DFT results

- monoclinic InNaSb2 in No. 4: derived from AMSET without the carriers' screening of phonons (r2SCAN's bands fitted to HSE06's, with spin-orbit coupling), and from the phonons' Boltzmann equation (r2SCAN+rVV10) peak figure of merit with holes at 600 K for the lattice scaled from 300 K 1.14